mBEEF gives a (101̄0) slab of Hf₃RhPd₂Al₃ [#189] (6.2 Å film) (remark: doubtful: it includes the strain energy of another functional's geometry) a surface energy γ of 2.0 J/m².

DFT-PBEsol gives a neutral N vacancy in Sc8C3N [R-3m] (48-atom cell, from the pure elements) an energy of formation of 4.4 eV.

PBEsol+DMFT gives VMn2Al5 [I4/mmm] a largest local d moment surviving at long times in the paramagnet of 2.120 μ_B and a max. instantaneous d moment of 2.663 μ_B.

DFT (LDA) gives Mg2Zn3SSe4 [P1] a mixing enthalpy with respect to I4̄ Zn₅SSe₄ and I4̄ Mg₅SSe₄ of 12.81 meV/atom.

r2SCAN+rVV10 gives PdPt3S4 [P42/m] a calculated largest Eg near the Fermi energy of 0.486 eV and a calculated highest occupied to lowest unoccupied eigenvalue gap of 0.486 eV.

DFT (LDA) gives a (0001)-oriented slab of aluminium (about 14 Å thick, with Ti for the outermost Al) an average DOS within approximately ±0.2 eV of the Fermi level of 1.122 states/eV per atom, a spin polarization ratio near the Fermi energy of 4.25 % and a largest local spin magnetic moment μ_spin of 0.364 μ_B.

MS-B86bl predicts that a neutral As vacancy in a sheet of Sb3AsS6 (40-atom cell) (remark: doubtful) has a work function φ of 5.1 eV.

PBEsol+D3(BJ) predicts that a neutral Zn monovacancy (site 6 of 6) in Zn₆S₃Se₂Te [#156] (36-atom cell, from the pure elements) (remark: doubtful: it includes the strain energy of another functional's geometry) has an energy of formation of 3.4 eV.

OFR2 gives Ti substituting for Y in YScPt [#157] (1 in 9) (remark: doubtful: it includes the strain energy of another functional's geometry) an energy of substitution of 1.2 eV.

DFT-PBEsol gives CuNbO₃ [#148] (remark: doubtful) a directionally averaged hole effective mass (harmonic mean) of 3.882 m_0.

DFT-PBEsol gives Cu substituting for Si in reidite (zirconium(IV) silicate) (1 in 4) a cell spin magnetic moment of 1 μ_B and a largest local spin magnetic moment μ_spin of 0.293 μ_B.

DFT-PBEsol gives Ta substituting for Ca (next to 6 Ge) in CaInGe [#194] (25% Ta) an average DOS within approximately ±0.4 eV of the Fermi level of 0.519 states/eV per atom.